formula  method  remark  result
Y₀.₈B₀.₂O₁.₅/4H-SiC heterojunction  dielectric-dependent PBE0  a learned potential made the glass  theoretical Eg of the dielectric 6.098 eV
niobium carbide (100)/InGaP₂(112) [zincblende (110)]  r2SCAN+rVV10  -  shortest nearest-neighbour distance across the interface 2.65 Å; interface dipole Δ -0.96 eV
magnesium fluoride (100)/cadmium tin arsenide (101) heterointerface  r2SCAN+rVV10 with HSE06 band edges  -  valence band offset of MgF₂ with respect to CdSnAs₂ -6.16 eV; conduction band offset of MgF₂ with respect to CdSnAs₂ 3.28 eV
InₓGa₁₋ₓSb (x = 0.3125)/aluminum antimonide interface (substrate: InAs(001))  HSE06 + SOC  -  conduction band offset of AlSb with respect to In₀.₃₁₂₅Ga₀.₆₈₇₅Sb 0.507 eV; valence band offset of In₀.₃₁₂₅Ga₀.₆₈₇₅Sb with respect to AlSb 0.551 eV; theoretical Eg(In₀.₃₁₂₅Ga₀.₆₈₇₅Sb) 0.362 eV; theoretical Eg(AlSb) 1.419 eV
Os(0001) on ZnWO4(010) (wolframite structure)  r2SCAN+rVV10 with HSE06 band edges  -  barrier height ΦBn 0.52 eV
barium peroxide (001)/rhombohedral molybdenum disulfide (0001) heterointerface  r2SCAN+rVV10 with HSE06 band edges  -  valence band offset of BaO₂ with respect to MoS₂ -0.26 eV; conduction band offset of BaO₂ with respect to MoS₂ 2.19 eV
La3Si on amorphous Al2O3  r2SCAN with HSE06 band edges  a learned potential made the glass; doubtful  barrier height ΦBp 4.929 eV
AlₓGa₁₋ₓN (x = 0.125)/InₓAl₁₋ₓN (x = 0.125) interface (substrate: GaN(0001))  HSE06 + SOC  -  conduction band offset of In₀.₁₂₅Al₀.₈₇₅N with respect to Al₀.₁₂₅Ga₀.₈₇₅N 0.496 eV; theoretical Eg(Al₀.₁₂₅Ga₀.₈₇₅N) 3.466 eV; theoretical Eg(In₀.₁₂₅Al₀.₈₇₅N) 4.338 eV
bismuth telluride (0001)/trigonal lanthanum oxide (0001)  r2SCAN+rVV10  -  interface separation energy 0.30 J/m2; shortest nearest-neighbour distance across the interface 3.22 Å; interface dipole Δ 0.11 eV
WNi₄/diamond(111) metal-semiconductor junction  r2SCAN with HSE06 band edges  this method failed its lab check  barrier height ΦBn 4.45 eV; barrier height ΦBp 0.85 eV
hexagonal molybdenum ditelluride (0001)/tin selenide (010) (Cmcm) heterointerface  r2SCAN+rVV10 with HSE06 band edges  -  valence band offset of MoTe₂ with respect to SnSe -0.64 eV; conduction band offset of MoTe₂ with respect to SnSe 0.08 eV
Cr₃Ga/3C-SiC(100) metal-semiconductor junction  r2SCAN with HSE06 band edges  this method failed its lab check  barrier height ΦBn 0.24 eV; barrier height ΦBp 1.98 eV